{"compound": "TiTaGe", "space_group": "P31m", "method": "r2SCAN", "a-axis length [angstrom]": 6.862, "c-axis lattice parameter [angstrom]": 3.587}